First-principles data

compound; space group; case; theory; remark; effective mass of electrons [m0]
C7H5P; Pc, No. 7; on the lattice of C7H5As; DFT (LDA); -; 2.87
C2H8ClN5O; P-1, No. 2; -; optB86b-vdW; doubtful; 4.48